Computed values

formula  symmetry  case  functional  result
Ta2CO  P4/mmm  on the lattice of Zr2CO  PBEsol  minimum optical phonon frequency ω_min at the Γ point (imaginary modes negative) -204.8 cm-1
Cs2AuBr  Cmcm  on the lattice of Cs2AuCl  HSE06  computed E_g 1.11 eV
BaSrCa2O2Te2  P3m1  -  PBEsol  Debye temperature Θ_D from the average sound velocity 211.0 K
Li5HF4  R-3m  -  HSE06  computed smallest valence-to-conduction band gap at the same k-point 7.080 eV